DFT results

1. Pt2CoO6 (P-31m), (10-10) surface, slab thickness = 13.2 Å: r²SCAN magnetic moment 0.55 μB per atom
2. Nb3Ti3Ge4 (C2), substitutional Si on the Ge site (site 1 of 3), substitution level 1/12: PBEsol density of states within about 0.4 eV of the Fermi level 0.447 states/eV per atom
3. CrW3 (Fm-3m): PBEsol calculated band gap 0.00 eV
4. HfNbPtS6 (P3m1), neutral Pt interstitial, 36-atom cell: r2SCAN+rVV10 density of states within about 0.4 eV of the Fermi level 0.256 states/eV per atom
5. delafossite copper(I) aluminate (R-3m), (11-20) surface, slab thickness = 7.1 Å: HSE06 mean distance to the nearest neighbour 1.822 Å, distance between the film's outermost nuclei 5.848 Å, shortest distance between two atoms 1.755 Å
6. Sc4ZrAg5 (P4/mmm), (110) surface, 4.7 Å film: PET-OMat-S (machine-learned potential) surface energy 1.07 J/m²
7. FeAsSe (P21/c), (110) surface, slab thickness = 11.8 Å: EV93 (remark: doubtful) magnetic moment 0.33 μB per atom
8. BaPdAg2In4 (R-3m): BLYP (remark: doubtful) density of states within about 0.2 eV of the Fermi level 0.407 states/eV per atom
9. Al12V (Im-3), substitutional Ga on the Al site, substitution level 1/24: r2SCAN+SOC (remark: doubtful: it includes the strain energy of another functional's geometry) substitution energy 0.04 eV
10. SbTaO4 (Pnna), W substituting for Ta, 1 in 8: r²SCAN net spin moment of the cell 1 μB
11. L12 TiAl3 (Pm-3m), W substituting for Ti, 25% W: HISS density of states within about 0.4 eV of the Fermi level 0.457 states/eV per atom
12. ε-InSe (P-6m2), Au substituting for Se (site 1 of 2), 1 in 16: optB88-vdW (remark: doubtful: it includes the strain energy of another functional's geometry) substitution energy 1.87 eV
13. Sr4Au2N (I4/mmm), (100) surface, 7.6 Å film: r²SCAN work function 2.53 eV
14. Mo8Nb2Hf (C2/m), substitutional Pb on the Nb site, doped with 16.7% lead: r2SCAN+SOC density of states within about 0.4 eV of the Fermi level 0.588 states/eV per atom
15. NiB2SiO6 (R-3), substitutional Fe on the Ni site, substitution level 1/7: PBEsol net spin moment of the cell 16 μB, largest spin moment on one atom 3.602 μB
16. AlTl2NaF6 (Fm-3m), (110) surface, slab thickness = 11.7 Å: HSE06 electron affinity 2.31 eV
17. InPt2Mg, film with its surfaces parallel to the (100) planes, approximately 8 Å in thickness, {110}-oriented in the parent tetragonal frame, cadmium in place of the outermost indium: MS-PBEl density of states within about 0.2 eV of the Fermi level 0.408 states/eV per atom
18. CrMoC (Ima2): LDA density of states within about 0.4 eV of the Fermi level 0.824 states/eV per atom
19. Cu2MgSr (P63/mmc), neutral Mg antisite on the Cu site, 32-site supercell: r2SCAN+SOC density of states within about 0.4 eV of the Fermi level 0.462 states/eV per atom
20. Pb2SnP2Se6 (P3): HSE06 calculated band gap 0.91 eV
21. IrGe4 (Ccce), (001) surface, slab thickness = 11.4 Å: HSEsol (remark: doubtful: it includes the strain energy of another functional's geometry) surface energy 1.37 J/m²
22. MgLa2GeO6 (R-3), Na substituting for La, 1 in 8: SevenNet-0 (machine-learned potential) substitution energy 7.17 eV
23. CuY3O (Cmcm), (100) surface, slab thickness = 7.1 Å: r2SCAN+D3(BJ)-ATM work function 2.83 eV
24. Al3Ni5 (Cmmm), substitutional Fe on the Al site (next to 4 Al and 8 Ni), substitution level 1/12: HSE06 density of states within about 0.4 eV of the Fermi level 0.284 states/eV per atom, spin polarisation near the Fermi level 5.17 %, net spin moment of the cell 4.171 μB, largest spin moment on one atom 3.356 μB
25. Zr5Hf3N8 (P-1), substitutional C on the N site (site 2 of 4), substitution level 1/16: PBEsol substitution energy 1.60 eV
26. Pt2V3Nb3 (R32), (10-10) surface, slab thickness = 10.1 Å: vdW-DF density of states within about 0.2 eV of the Fermi level 1.348 states/eV per atom
27. FrAuSe (Cmcm), Hg substituting for Au, 25% Hg: HSE06 (remark: doubtful) calculated widest gap near the Fermi level 0.979 eV
28. NdCu2In (Fm-3m), (110) surface, 4.7 Å film: r²SCAN magnetic moment 1.01 μB per atom
29. In2ZnLa3 (P4/mmm), (110) surface, slab thickness = 10.6 Å: BLYP work function 1.81 eV
30. LiNaRb2Te2 (P-4m2): PBEsol volume 34.1 Å³ per atom
31. AuAgIn (I4mm), (110) surface, 10.1 Å film: HSE06 calculated band gap 0.00 eV
32. CrTa2 (I4/mmm), substitutional Ti on the Cr site, substitution level 1/9: PBEsol substitution energy 0.44 eV